Computed values

The band of the bend of GeH bonded to Ge and two Si (2 modes per cell) at the reacting site after the step Si-H* + HfCl4 → Si-HfCl3* + HCl on Si0.5Ge0.5(100)-(2×1), with one H on each dimer atom (1.2 nm² cell) was studied in rev-vdW-DF2 (remark: not checked against measurements; one random arrangement of the alloy; the product may have lower forms), where its IIR per cell (E ⊥ surface) equals 0.7 km/mol.

Within transition-state theory on r²SCAN+rVV10, one NH3 molecule in Si32P4O74 model of phosphosilicate glass with one phosphorus atom per eight silicon atoms (diffusion bottleneck of a single cell, in an Si8O8 ring, centered 1.89 Å from the closest atom of the guest-free glass, closest contact d(H–O) = 1.95 Å) (remark: not checked against measurements; the glass is a bond-switching model; may hold only below about 10^3 Pa; a lower path may be missing; uncertain by an order of magnitude or more; a real film may be far more permeable) is found to have a log₁₀[P/(mol m⁻¹ s⁻¹ Pa⁻¹)] (that cell, dilute gas, 25 °C) of -26.2.

Tricarbonyl(trimethylenemethane)ruthenium adsorbed on a full inhibitor layer of (dimethylamino)trimethylsilane (bound by SiMe3(NMe2) + H* → SiC3H9* + C2H7N; 2.5 per nm²), less one molecule per cell, on amorphous Si2N2O with surface coverages of 1.7 nm⁻² for NH2, 3.4 nm⁻² for OH and 3.4 nm⁻² for NH (surface cell area 1.18 nm²) was studied in rev-vdW-DF2//r²SCAN+rVV10 (remark: not checked against measurements; one patch of a glass that a learned potential made; the slab has a lower form), where its ΔE_ads for the molecularly adsorbed state (negative = stable) equals -0.49 eV.

Hf0.5Zr0.5O2:Mg (Pca2₁, 3.12% cation-site substitution, 1.56% of O sites vacant for charge balance) (uniform switching with polar-spacer interchange, (111) film, ε_biax = +1%, one quasirandom Zr16Hf15MgO63 cell) was studied in HSE06 on r²SCAN+rVV10 geometries (remark: not checked against measurements; the band's highest image may be no saddle; may be too low, as this method's own top may lie elsewhere; another path to the same state is lower), where its ΔEsw (switching barrier) equals 51.4 meV per formula unit.

Within RPBE//rev-vdW-DF2, NO(ads) on RuAl(100) with Al termination (remark: the same calculation in rev-vdW-DF2 missed its lab check) is found to have a ΔE_ads (negative for stable adsorption) of -2.51 eV and a formation energy referenced to gas-phase NH3, H2O and H2 of 1.59 eV.

SiF2CH3 adsorbed on Si-terminated tetragonal MoSi2(112) precovered with 14.5 F per nm² (1.24 nm² cell) was studied in optB88-vdW//rev-vdW-DF2 (remark: the same calculation in rev-vdW-DF2 missed its lab check on clean surfaces; the surface itself rearranges; the layer rearranges into a higher form than its reference, and a lower one may exist; an adsorbed state may be short-lived; the layer has a lower arrangement that the search missed; may include a further rebuilding of the surface), where its ΔEf [CH4(g)/SiH4(g)/HF(g)/H2(g) reference] equals -2.25 eV and its ΔE_ads relative to the clean surface (positive = weaker adsorption) equals 1.10 eV.

the reaction CH2=CF(g) + e⁻ → CH2C⁻(g) + F(g) (parent molecule: 1-fluorovinyl radical) was studied in B2GP-PLYP-D3(BJ)//ωB97X-D3(BJ) (remark: not checked against measurements), where its thermochemical threshold Eth(0 K) equals 3.38 eV.

Within r²SCAN+rVV10, SiMeCl3 adsorbed on β-Si3N4(0001) with 6.0 NH2 and 6.0 NH per nm² (molecularly adsorbed at 0.67 per nm²) is found to have a net atoms-in-molecules (Bader) charge on the adsorbate of -0.01 e and an E_vac(after adsorption) − E_vac(before adsorption) of 0.29 eV.

The reaction O-H* + HfCp(OMe)3 → O-Hf(C5H5)(OMe)2* + MeOH (HfCp(OMe)3 = (cyclopentadienyl)trimethoxohafnium) on amorphous MoO3 slab with a surface OH density of 4.1 per nm², modeling the native oxide on molybdenum (cell footprint 1.46 nm², gas pressure set to 10 Pa) was studied in transition-state theory on optB88-vdW//r²SCAN+rVV10 (remark: r2SCAN+rVV10 missed its lab check on sticking probabilities; an upper limit; from a constrained structure, not a true saddle; includes a rearrangement of the surface; one patch of a glass that a learned potential made; with estimated vibrations), where its Arrhenius activation energy Ea with the adsorbed state as initial state, T = 250 °C equals 0.84 eV and its base-10 logarithm of the unimolecular rate constant from the adsorbed state in s⁻¹ at 250 °C equals 5.5.

Within DFT-r2SCAN, the metal with the most spin at an O vacancy (charge +1) in amorphous In-Zn oxide (In:Zn = 5:1) (remark: not checked against measurements; a learned potential made the glass; this method's Ga and In couplings were 30 to 70% too small in two measured radicals; the isotropic part lacks core polarization; such forms are almost never the stable ones; most sites may ionize in a larger cell) is found to have an isotropic ¹¹⁵In hyperfine coupling (mean over 10 sites where that is In) of 2806 MHz, an isotropic ¹¹⁵In HFCC (minimum over 10 sites with In as that atom) of 1308 MHz, an isotropic ¹¹⁵In HFCC (maximum over 10 sites with In as that atom) of 4020 MHz and a scatter (1σ) of the isotropic ¹¹⁵In hyperfine coupling (over 10 sites where that is In) of 901 MHz.

Within rev-vdW-DF2, the band of the Si-H stretch of SiH bonded to three Si (one mode per cell) at the reacting site after the step GeH4(g) → GeH3* + H* (at the two atoms of one dimer (bare Si and bare Si)) on Si(001)-2×1 surface without adsorbates (2.4 nm² surface cell) (remark: the product may have lower forms) is found to have an average interatomic distance in the bonds that stretch of 1.506 Å.

the cobalt–molybdenum neutral-atom pair in isolation (lowest state found, E(AB) − E(A) − E(B)) was studied in scalar-relativistic MP2 (remark: not checked against measurements; less sure, as one determinant describes the pair poorly), where its interaction energy at a separation of 1.8 Å equals 0.612 eV and its interaction energy at a separation of 2 Å equals -1.017 eV.

A C atom (bonded to 3 H and C) of intact adsorbed EtSH on bare W(110) surface (θ = 0.88 nm⁻²) was studied in PBEsol ΔSCF on r²SCAN+rVV10 geometries (remark: not checked against measurements; at best metastable, as a reacted form is lower; a charge-transfer final state, so the main line may lie higher), where its core-level C 1s binding-energy shift (relative to C bonded to 3 H and C in gaseous EtSH, after adding the adsorbate-free surface's work function) equals -0.76 eV.

Within r²SCAN+rVV10 with PBEsol's Born charges and ε∞, perovskite-type SrTiO3 in which calcium replaces 7 of the strontium atoms in 8 formula units (one quasi-random cell, stress-free, space group Pm, pseudocubic axes a ≤ b ≤ c, single domain at 0 K and fixed strain) (remark: this method missed its lab check; functionals disagree on how polar it is; seems to include a switch that may be irreversible; the cell is polar, so this may be a frozen ferroelectric's response; omits the quantum motion that keeps real SrTiO3 non-polar) is found to have a large-signal εr (E ∥ b, ±1 MV/cm) of 209, a field-induced polarization at 1 MV/cm along the b axis, for the stiffer field polarity of 14.78 μC/cm², a b-axis energy storage density (ESD) at 1 MV/cm in the stiffer sense of 5.11 J/cm³, a P_ind along b at 1 MV/cm (softer field polarity) of 22.09 μC/cm² and a stored energy density at 1 MV/cm along the b axis for the softer field polarity of 6.42 J/cm³.

Substitutional Na on the Ti site (NaTi) in rutile (titania) was studied in DFT-HSE06 (remark: the host's gap is unsure), where its charge-state transition level (+1/−3) referenced to the VBM equals 0.78 eV and its charge-state transition level (+1/−3) under the CBM equals 2.63 eV.

Within harmonic transition-state theory on RPBE//rev-vdW-DF2, the step ZnCl(ad) + H(ad) → HCl(ad) + Zn(ad) on the Ir (111) facet (remark: no saddle was found on the path) is found to have a log10 of the forward rate coefficient in s⁻¹ per surface site at 200 °C, for unit coverages of the reactants of -4.1, a log10 of the forward rate coefficient in s⁻¹ per surface site at 300 °C, for unit coverages of the reactants of -0.9, a log10 of the forward rate coefficient in s⁻¹ per surface site at 400 °C, for unit coverages of the reactants of 1.4 and a log10(k_rev/s⁻¹) at 300 °C, per site at unit coverages of 13.1.